Q: What does r2SCAN give for Nb solute at the Σ5(210)[001] STGB in bcc Mo (areal solute density 1/0.89 nm⁻²) (remark: not checked against measurements)?
A: The free-surface segregation energy from a substitutional site in bulk Mo (negative if bound) (solute at its most stable site on either fracture surface) is -0.23 eV.